Simulation summary

CrLuO₃ (Pnma, #62) ((001)-plane biaxial strain: +1%) was studied in PET-OMat-S (machine-learned potential) (remark: not the ground state), where its E(ε) − E(0) equals 2.280 meV/atom and its mean biaxial stress (tension positive) equals 3.311 GPa.
Within GFN1-xTB (tight binding), Ge₅Sn (Imm2, #44) ((100)-plane biaxial strain: +0.8%) is found to have an E(ε) − E(0) of 1.241 meV/atom and a mean biaxial stress (tension positive) of 0.972 GPa.
Sn2S3Se (P3m1) (+3% biaxial strain in the (11-20) plane, other dimensions held) was studied in PET-OMat-S+D3(BJ) (machine-learned potential), where its E(ε) − E(0) equals 10.02 meV/atom and its mean biaxial stress (tension positive) equals 2.162 GPa.
A 2D sheet of MoS₃Se₃W₂ (uniaxially strained in-plane by +1.2%, normal to a shortest lattice vector) was studied in GGA-PBEsol, where its E(ε) − E(0) equals 1.548 meV/atom and its 2D uniaxial stress σ (positive in tension) equals 1.505 N/m.
Nb₃P₄Ta (C2, #5) (uniaxially strained by -1.5% along [100]) was studied in LDA, where its E(ε) − E(0) equals 4.338 meV/atom and its σ (uniaxial, tension positive) equals -6.108 GPa.
S₃Se₇Sn₅ (Cm, #8) ((010)-plane biaxial strain: +1.6%) was studied in PBE+D3(BJ), where its E(ε) − E(0) equals 2.794 meV/atom and its mean biaxial stress (tension positive) equals 1.133 GPa.
Within GGA-PBE, Ba₂Cu₃O₈Y (P4/mmm, #123) ((001)-plane biaxial strain: -2%) (remark: doubtful) is found to have an E(ε) − E(0) of 10.12 meV/atom.
Ge₇Si (P3m1, #156) ((0001)-plane biaxial strain: +1%) was studied in Tersoff (force field), where its E(ε) − E(0) equals 2.573 meV/atom and its mean biaxial stress (tension positive) equals 1.819 GPa.